Simulation summary

With HSE06, we obtain for O5 Pu2 [C2/c] a theoretical electronic band gap of 2.29 eV.
With r²SCAN+SOC, we obtain for Na1 O5 Te1 V1 [P2_1/c] a valence-band spin-splitting energy of 0.00 meV, a valence-band spin-splitting strength α_v of 0.00 eV Å, an energy separation of the spin-split conduction bands of 0.00 meV and a spin-splitting parameter α of the conduction band of 0.00 eV Å.
Calculations on Ge3 La8 Sb3 [C2] with r²SCAN+rVV10 yield a mean Bader basin volume V_Bader of La of 25.2 Å^3, a mean Bader basin volume V_Bader of Ge of 35.8 Å^3 and a mean Bader basin volume V_Bader of Sb of 40.8 Å^3.
With r²SCAN+U, we obtain for Co4 Fe1 La3 O15 Sr2 [R3m] a mean net atomic charge of Sr from Bader analysis of 1.63 e, a mean net atomic charge of La from Bader analysis of 2.18 e, a mean net atomic charge of Co from Bader analysis of 1.61 e, a mean net atomic charge of Fe from Bader analysis of 1.95 e and a mean net atomic charge of O from Bader analysis of -1.21 e.
Calculations on Br1 Cl1 O1 Os1 [Imm2] with r²SCAN+rVV10 yield an EFG V_zz (O) of 2.84 ×10²¹ V/m², a η_Q(O) of 0.07, a size of the O NMR quadrupolar coupling C_Q of 1.76 MHz, a maximum oxygen nuclear quadrupole resonance (NQR) frequency of 0.526 MHz, an EFG V_zz (Br) of -45.9 ×10²¹ V/m² and a η_Q(Br) of 0.33.
Calculations on Ir2SnP [P21/c] with r2SCAN yield a solar absorptance α_s (opaque) of 47 %, a luminous transmittance T_lum for a 10 nm thin film of 19 %, a spectral width of the indefinite-permittivity range of 0.00 eV and a ⟨ε_2^inter⟩ (800–2500 nm) of 28.
Calculations on Au2 Ba6 Pt1 Zn1 [R3] with r2SCAN yield a formation enthalpy of -0.54 eV atom⁻¹.
With r2SCAN, we obtain for Ga1 Mg1 Pd4 Zn2 [P4/mmm] an elastic tensor component C11 of 200 GPa, an elastic tensor component C12 of 103 GPa, an elastic tensor component C13 of 133 GPa, an elastic tensor component C33 of 153 GPa, an elastic tensor component C44 of 75.6 GPa and an elastic tensor component C66 of 58.3 GPa.